Calculated properties

When cobalt(IV) oxide (CoO2) [Pnnm] is calculated with r2SCAN+U, the net spin moment is 0.33 μB/atom. We ran r²SCAN on Ag2GeO4 [Fddd] and found that its c-axis hole effective mass is 0.94 m₀, its m_h* (∥ a) is 2.5 m₀ and its effective hole mass parallel to b is 22 m₀.